compound, space group, case, functional, remark, result
cinnabar-type cadmium(II) telluride, P3_121, "substitutional molybdenum on the cadmium site (Mo_Cd), sublattice concentration 1/12", r2SCAN+rVV10, -, net spin moment of the cell 2 μB; largest spin moment on one atom 1.822 μB
Mn2CoAl, F-43m, "substitutional silver on the manganese site (Ag_Mn) (next to 4 Al and 4 Mn), doped with 25% silver", N12, "doubtful: the moment doesn't fit the electron count, so bands are partly filled on this k-mesh", net spin moment of the cell 6.852 μB; largest spin moment on one atom 2.625 μB
Al2O3, Pbcn, "Hg substituting for Al, 1 in 16", r2SCAN meta-GGA, doubtful: the cell isn't fully relaxed, net spin moment of the cell 1 μB; largest spin moment on one atom 0.230 μB
VMn2Al5, I4/mmm, "substitutional cadmium on the manganese site (Cd_Mn), sublattice concentration 1/8", DFT (PBEsol), doubtful, net spin moment of the cell 13.55 μB
Ba3Mg2Cu2Sb4, P-3m1, "neutral Cu vacancy, 44-atom cell", r2SCAN meta-GGA, "doubtful: the moment doesn't fit the electron count, so bands are partly filled on this k-mesh", net spin moment of the cell 0.555 μB; largest spin moment on one atom 0.055 μB
Sr2AgAuO4, C2/m, "neutral fluorine interstitial (F_i), periodic cell with 24 atoms", MS0, "doubtful: the moment doesn't fit the electron count, so bands are partly filled on this k-mesh", net spin moment of the cell 0.630 μB; largest spin moment on one atom 0.087 μB
2H-tin(IV) sulfide, -, "substitutional copper on the tin site (Cu_Sn), sublattice concentration 1/9", EV93, -, net spin moment of the cell 0.998 μB; largest spin moment on one atom 0.255 μB
sulphotsumoite (Bi3Te2S), -, "substitutional tungsten on the bismuth site (W_Bi) (next to 3 S), doped with 16.7% tungsten", rSCAN, -, net spin moment of the cell 3.001 μB; largest spin moment on one atom 2.590 μB
Mo15Co, Pm-3m, "neutral vacant molybdenum site (Va_Mo) (site 2 of 4), periodic cell with 32 atoms", DFT (PBEsol), doubtful, net spin moment of the cell 3.004 μB
Cr9Li2Si16, C2, mid pair, GAM, "doubtful: the moment doesn't fit the electron count, so bands are partly filled on this k-mesh", net spin moment of the cell 5.697 μB; largest spin moment on one atom 0.761 μB
Ga3Al4As7, Cm, "neutral vacant arsenic site (Va_As) (site 6 of 7), periodic cell with 28 atoms", optB88-vdW, doubtful, net spin moment of the cell 0.481 μB; largest spin moment on one atom 0.137 μB
PbB2ZrO6, R-3, "neutral B vacancy, 30-atom cell", DFT (PBEsol), -, net spin moment of the cell 0.913 μB; largest spin moment on one atom 0.162 μB